Calculated properties

Task: estimate the G0W0 from r2SCAN result for PbMgSc4S8 (No. 216) (start: r²SCAN, carriers: holes).
Answer: minimum directional hole effective mass (G₀W₀) 0.69 m₀, G0W0 hole effective mass along the heaviest direction 0.69 m₀, assured hole density-of-states effective mass (G0W0) 1.93 m₀, N_v*K* (holes, G_0W_0) 4.7 and assured N_v*K* for holes from single-shot GW 4.7